Compound  System  Functional  Remark  Result
amorphous oxide of In and Ga in the atomic ratio 1:5  Ga atom (bonded to 4 O; 3.89 Å from the defect) at an O vacancy holding one H (charge -1; as H on metal; the missing O was bonded to 3 Ga; nearest metals Ga at 1.9 Å, Ga at 2.1 Å, Ga at 2.2 Å, Ga at 3.2 Å and Ga at 3.3 Å)  LAK on r²SCAN geometries  such values missed their lab check; a learned potential made the glass; metals trap two of the electrons, and in HSE06 such forms are almost never as stable as charge +1  ⁷¹Ga quadrupole coupling C_Q (eQV_zz/h) -16.1 MHz
amorphous Ga-Zn oxide (Ga:Zn = 5:1)  Ga atom (bonded to 5 O; 3.18 Å from the defect) at an O vacancy (charge 0; the missing O was bonded to 2 Ga and 1 Zn; nearest metals Ga at 1.4 Å, Ga at 1.6 Å, Zn at 2.3 Å, Ga at 2.8 Å and Ga at 3.2 Å)  LAK on r²SCAN geometries  such values missed their lab check; a learned potential made the glass  ⁷¹Ga quadrupole coupling C_Q (eQV_zz/h) -11.4 MHz
a-InGaZnO (In:Ga:Zn = 1:4:1)  Ga atom (with a share of the trapped electrons; neighbours O at 1.91, 1.93, 1.93 and 2.32 Å; nearest metal Ga at 2.59 Å; 1.78 Å from the defect) at an O vacancy (charge 0; the missing O was bonded to 3 Ga and 1 Zn; nearest metals Ga at 1.4 Å, Ga at 1.8 Å, Ga at 2.4 Å, Zn at 2.5 Å and Ga at 3.7 Å)  LAK on r²SCAN geometries  such values missed their lab check; a learned potential made the glass; the sign means little, as η is near 1  ⁷¹Ga quadrupole coupling C_Q (eQV_zz/h) 19.9 MHz; asymmetry η_Q of the quadrupole coupling tensor 0.99